Simulation summary

crystal	case	theory	remark	core-level Zn 2p3/2 binding energy (from the vacuum level of the adsorbate-free surface, calibrated to one measured line) [eV]
unfunctionalized (10-10) face of ZnO in the wurtzite structure	surface Zn atom (bonded to 3 O, and to N of the adsorbate; level with the adsorbate-free surface's top heavy atom; one of 2 alike) beside the adsorbed product of the step Zr(NMe2)4 → Zr(NMe2)3* + NMe2*, coverage 0.75 per nm²	r2SCAN ΔSCF on r2SCAN+rVV10 geometries	its lab check passed, but had no case like this; its calibration, in a metal, may not carry over; the product may have lower forms	1026.64